Calculations on the W_Hf-C_O associate in monoclinic hafnium dioxide (charge -2, spin 1, on the O site with 4 Hf at a mean 2.20 Å, about C1 symmetry, nucleus: O with 3 Hf at 2.10 to 2.23 Å and 1 W at 2.17 Å, 2.17 Å from the atom with the most spin) with r²SCAN on HSE06 geometries yield a C_Q(¹⁷O) of -1.78 MHz and a ∫(ρ↑ − ρ↓) dV over the atom's Voronoi cell of 0.054 electrons.

Calculations on the Hg_Ge defect in rutile germanium oxide (space group P42/mnm, No. 136) (charge +1, spin 1/2, about D2h symmetry, nucleus: O with 2 Ge at 1.87 to 1.94 Å and 1 Hg at 2.00 Å, 2.0 Å from the atom with the most spin, mean of 4 alike) with r²SCAN on HSE06 geometries yield a C_Q(¹⁷O) of 11.0 MHz and a ∫(ρ↑ − ρ↓) dV over the atom's Voronoi cell of 0.047 electrons.

Calculations on the V_O-Hf_Al associate in alpha-aluminium oxide (charge 0, spin 1/2, about C1 symmetry, nucleus: O with 3 Al at 1.83 to 1.96 Å and 1 Hf at 2.14 Å, 2.14 Å from the atom with the most spin) with r²SCAN on HSE06 geometries yield a C_Q(¹⁷O) of 2.52 MHz and a ∫(ρ↑ − ρ↓) dV over the atom's Voronoi cell of 0.052 electrons.

Calculations on the C_N-C_N associate in sinoite (disilicon dinitride oxide) (charge 0, spin 1, about C1 symmetry, nucleus: O with 2 Si at 1.62 Å, 2.77 Å from the atom with the most spin) with r²SCAN on HSE06 geometries yield a C_Q(¹⁷O) of -4.79 MHz and a ∫(ρ↑ − ρ↓) dV over the atom's Voronoi cell of 0.032 electrons.

With r²SCAN on HSE06 geometries, we obtain for Tc on Zr's site in monoclinic ZrO2 (space group P21/c) (charge -3, spin 1, about C1 symmetry, nucleus: O with 3 Zr at 2.06 to 2.14 Å, 3.06 Å from the atom with the most spin) (remark: this charge is never the stable one; the ground state is unsure) a C_Q(¹⁷O) of 1.08 MHz and a ∫(ρ↑ − ρ↓) dV over the atom's Voronoi cell of 0.011 electrons.

Calculations on B on Si's site next to interstitial K in alpha-quartz SiO2 (space group P3221) (charge +1, spin 1/2, about C1 symmetry, nucleus: O with 2 Si at 1.60 to 1.62 Å, 2.48 Å from the atom with the most spin) with r²SCAN on HSE06 geometries yield a C_Q(¹⁷O) of -4.53 MHz and a ∫(ρ↑ − ρ↓) dV over the atom's Voronoi cell of 0.076 electrons.

Calculations on the Ru_Zn defect in zincite (zinc(II) oxide) (charge 0, spin 2, about Cs symmetry, nucleus: O with 4 Zn at 1.96 to 1.98 Å, 5.0 Å from the atom with the most spin, mean of 4 alike) with HSE06 hybrid DFT (remark: the sign means little, as η is near 1) yield a C_Q(¹⁷O) of 0.29 MHz and an asymmetry parameter η of 0.94.

With r²SCAN on HSE06 geometries, we obtain for Ta on Hf's site in HfZrO4 (space group Pc) (polar orthorhombic phase, Hf and Zr in alternate (001) planes, charge -2, spin 1/2, about C1 symmetry, nucleus: O with 2 Zr at 2.03 to 2.12 Å and 1 Ta at 2.06 Å, 2.06 Å from the atom with the most spin) (remark: this charge is never the stable one) a C_Q(¹⁷O) of 2.30 MHz and a ∫(ρ↑ − ρ↓) dV over the atom's Voronoi cell of 0.050 electrons.

With DD-PBE0 on HSE06 geometries, we obtain for the H_i-P_Si associate in zircon-type ZrSiO4 (charge -1, spin 1/2, about C1 symmetry, nucleus: O with 1 Si at 1.61 Å and 2 Zr at 2.19 to 2.23 Å, 2.23 Å from the atom with the most spin) (remark: this charge is never the stable one; the sign means little, as η is near 1) a C_Q(¹⁷O) of -2.79 MHz.

With r²SCAN on HSE06 geometries, we obtain for B on Mg's site next to B on Mg's site in MgO (space group Fm-3m) (charge -1, spin 1/2, about C2v symmetry, nucleus: O with 1 B at 1.44 Å and 4 Mg at 1.97 to 2.23 Å, 1.44 Å from the atom with the most spin, mean of 2 alike) a C_Q(¹⁷O) of -4.39 MHz and a ∫(ρ↑ − ρ↓) dV over the atom's Voronoi cell of 0.036 electrons.

Calculations on the H_i-Sr_La associate in A-lanthanum(III) oxide (charge -1, spin 1/2, about Cs symmetry, nucleus: O with 4 La at 2.34 to 2.45 Å and 1 H at 2.50 Å, 2.5 Å from the atom with the most spin, mean of 3 alike) with r²SCAN on HSE06 geometries (remark: this charge is never the stable one) yield a C_Q(¹⁷O) of -0.42 MHz and a ∫(ρ↑ − ρ↓) dV over the atom's Voronoi cell of 0.051 electrons.

With r²SCAN on HSE06 geometries, we obtain for the Sc_Hf defect in hafnium orthosilicate (space group I41/amd, No. 141) (charge +1, spin 1, about C1 symmetry, nucleus: O with 1 Si at 1.67 Å, 1 Hf at 2.15 Å and 1 Sc at 2.77 Å, 2.87 Å from the atom with the most spin) (remark: a lower, rearranged state exists) a C_Q(¹⁷O) of -8.72 MHz and a ∫(ρ↑ − ρ↓) dV over the atom's Voronoi cell of 0.555 electrons.

Calculations on the Ge_Ga-Fe_Ga associate in monoclinic gallia (charge +1, spin 5/2, on the Ga site with 4 O at a mean 1.84 Å and the Ga site with 6 O at a mean 2.00 Å, about C1 symmetry, nucleus: O with 2 Ga at 1.84 to 1.93 Å and 1 Fe at 1.95 Å, 1.95 Å from the atom with the most spin) with r²SCAN on HSE06 geometries yield a C_Q(¹⁷O) of 4.40 MHz and a ∫(ρ↑ − ρ↓) dV over the atom's Voronoi cell of 0.155 electrons.

With r²SCAN on HSE06 geometries, we obtain for the Os_Ti defect in antiferrodistortive strontium titanium oxide (charge +3, spin 1/2, about C1 symmetry, nucleus: O with 1 Os at 1.82 Å, 1 Ti at 2.22 Å and 2 Sr at 2.77 to 2.82 Å, 1.82 Å from the atom with the most spin) (remark: some of the distortion may be the host's own) a C_Q(¹⁷O) of -1.09 MHz and a ∫(ρ↑ − ρ↓) dV over the atom's Voronoi cell of -0.022 electrons.

Calculations on Rh on Ga's site in InGaZnO4 (space group P2/m) (Ga and Zn ordered in rows, charge 0, spin 1, about Cs symmetry, nucleus: O with 2 Zn at 1.96 to 1.97 Å, 1 Rh at 2.02 Å and 1 Ga at 2.08 Å, 2.02 Å from the atom with the most spin) with r²SCAN on HSE06 geometries yield a C_Q(¹⁷O) of -2.86 MHz and a ∫(ρ↑ − ρ↓) dV over the atom's Voronoi cell of 0.199 electrons.